Computed values

Hg₂TlF (Pmmn, no. 59) was studied in r2SCAN+rVV10 shifted to the HSE06 gap, where its long-wavelength refractive index equals 3.59, its clamped-ion dielectric permittivity ε(∞) equals 12.9, its index of refraction at 589 nm equals 4.20, its static electronic birefringence equals 0.462, its birefringence at a wavelength of 589 nm equals 1.449 and its photon energy at which the direct absorption coefficient reaches 1 μm⁻¹ equals 1.07 eV. NiIr₄CuGa₂ (P4/mmm, no. 123) was studied in r2SCAN meta-GGA, where its DOS(EF) equals 0.46 per eV per atom.